Calculated properties

monoclinic RuIrCo4 (C2/m, #12) / PBEsol+SOC / computed band gap Eg: 0.00 eV
triclinic C12H10Cl2HgN2O4 (P-1, #2), 1 GPa / rVV10 / computed band gap Eg: 1.90 eV
orthorhombic In5As3S3 (Pmm2, #25), (010) biaxial strain, ε = +1.2% / PBE0 / computed band gap Eg: 1.62 eV
1T-silicon ditelluride (P-3m1, #164), +1.2% uniaxial deformation along [1-100] / HISS / computed band gap Eg: 0.00 eV
triclinic Sr2Pb4O4BrCl3 (P1, #1), (001) biaxial strain, ε = -3% / r²SCANh / computed band gap Eg: 3.13 eV
trigonal Nb2Ta3Mo4 (P-3m1, #164) / HSE / computed band gap Eg: 0.00 eV
rhombohedral MgCd4SeTe4 (R3m, #160) / HSE / computed band gap Eg: 1.36 eV
trigonal Cs2LiCrH6 (P-3m1, #164), spins antiparallel between neighbouring (10-11) planes / HSE / computed band gap Eg: 4.68 eV
tetragonal Pd10Au2SeS (I4/mmm, #139), +2% uniaxial deformation along [001] / vdW-DF2 / computed band gap Eg: 0.00 eV
rhombohedral GaAl4N2P3 (R3m, #160) / LDA / computed band gap Eg: 0.00 eV
wurtz-stannite Cu2HgSiSe4 / r²SCANh / computed band gap Eg: 0.93 eV
rhombohedral Ge7Si6C3 (R3m, #160), 3 GPa / GGA-PBEsol / computed band gap Eg: 0.00 eV